{"compound": "θ-alumina", "system": "Ar diffusing interstitially, q = 0", "method": "RPA+ on HSE06's orbitals", "remark": "this method missed its lab check", "ΔEm ([0 1 0] direction) [eV]": 0.36}
{"compound": "wurtzite aluminum nitride", "system": "Hf diffusing interstitially, q = +2", "method": "CCSD(T) embedded in RPA+", "remark": "this method missed its lab check", "E_mig (within the (0 0 1) plane) [eV]": 2.31}
{"compound": "La2O3", "system": "Si migration by the interstitial mechanism, hexagonal, charge 0", "method": "HSE", "remark": "r2SCAN's value in the smaller cell, where this and the later corrections are taken, differs from the larger cell's by 0.21 eV; this method missed its lab check", "E_mig (within the (0 0 1) plane) [eV]": 1.09}
{"compound": "rutile titanium dioxide", "system": "Vac_Ti-mediated Ta_Ti diffusion, q = -3", "method": "CCSD(T) embedded in RPA+", "remark": "this method missed its lab check", "ΔEm ([0 0 1] direction) [eV]": 2.22}
{"compound": "ZnO", "system": "F migration by the interstitial mechanism, wurtzite, charge -1", "method": "CCSD(T) embedded in RPA+", "remark": "this method missed its lab check", "E_mig (within the (0 0 1) plane) [eV]": 0.87}
{"compound": "rutile germanium dioxide", "system": "Au diffusing interstitially, q = +1", "method": "r²SCAN", "barrier to migration in the [0 0 1] direction [eV]": 0.36, "upper bound on the 3D migration barrier [eV]": 1.30}
{"compound": "rutile tin dioxide", "system": "Co diffusing interstitially, q = +2, unpaired electrons: 3", "method": "HSE", "remark": "this method missed its lab check", "ΔEm ([0 0 1] direction) [eV]": 0.23}
{"compound": "O1-nickel dioxide", "space_group": "P-3m1", "system": "O diffusion via vacancies, ion charge: -2, path: the easiest", "method": "r²SCAN+U+rVV10 on a learned potential's paths", "activation barrier for hopping [eV]": 2.62}
{"compound": "monoclinic hafnium oxide", "system": "Li diffusing interstitially, q = +1", "method": "r²SCAN", "E_mig within the (1 0 0) plane [eV]": 1.21, "upper bound on the 3D migration barrier [eV]": 2.63}
{"compound": "orthorhombic nickel monosilicide", "system": "Vac_Ni-mediated Mn_Ni diffusion", "method": "r²SCAN", "three-dimensional migration energy [eV]": 2.50, "maximum saddle-point energy of jumps in which the solute moves [eV]": 1.79}
{"compound": "pyrite-type copper diselenide", "system": "Cu diffusing interstitially, path: the easiest", "method": "r²SCAN on a learned potential's paths", "activation barrier for hopping [eV]": 0.17}
{"compound": "zincblende boron nitride", "system": "Ag diffusing interstitially, q = +1", "method": "HSE", "three-dimensional migration energy [eV]": 1.57}
{"compound": "tetragonal MgGeAs2 (magnesium germanium arsenide)", "space_group": "I-42d", "system": "Mg diffusing interstitially, ion charge: 2, path: the easiest", "method": "HSE06 on a learned potential's paths", "activation barrier for hopping [eV]": 0.48}
{"compound": "bixbyite yttrium oxide", "system": "Ni diffusing interstitially, q = +2, unpaired electrons: 2", "method": "r²SCAN", "remark": "this method missed its lab check", "three-dimensional diffusion barrier [eV]": 1.17}
{"compound": "β-gallium oxide", "system": "Mo diffusing interstitially, q = +2, unpaired electrons: 2", "method": "HSE", "remark": "In r2SCAN a form with the displaced host atom further from the guest, or the host further rearranged, lies up to 0.3 eV below the lowest compact form", "barrier to migration in the [0 1 0] direction [eV]": 1.34}
{"compound": "4H-silicon carbide", "system": "Vac_Si-mediated N_Si diffusion, q = +1", "method": "RPA+ on r²SCAN's orbitals", "remark": "In r2SCAN a form with the empty site further from the guest, or the host further rearranged, lies up to 0.9 eV below the lowest compact form; In r2SCAN the search met a form with two or more host atoms on other elements' sites, 7.3 eV under the path's top; The program warned of excitonic_instability at the lowest form or on the highest hop, so an electronic state may not be the lowest; At the highest saddle the closed shell isn't the lowest electronic state; r2SCAN's gap at that k-point is only 0.19 eV in one structure, and the RPA is unsure at small gaps; this method missed its lab check", "E_mig (within the (0 0 1) plane) [eV]": 6.60}